HSE06 gives Zr2AuAg (P4mm) a computed band gap of 0.00 eV. PBEsol gives YAgSe2 (P3m1) a computed band gap of 1.52 eV. HSE06 predicts that a SrCuBiSe3(0 1 0) slab (P21/m) (8.2 Å thick film) has a computed band gap of 1.91 eV. HSE06 predicts that KBaBi (P63/mmc) has a computed band gap of 0.32 eV. HSE06 gives a (101) film of Ti3Mo2Zn (approximately 9 Å thick, {310} in cubic notation) a computed band gap of 0.00 eV. PBEsol gives Ti6Sn2Pt (P-62m) a computed band gap of 0.00 eV. HSE06+D3 predicts that ordered ZrS1.75Se0.25 (Cm) has a computed band gap of 1.68 eV. HSE06 gives PtIrCu2Al6 (Cm) a computed band gap of 0.00 eV.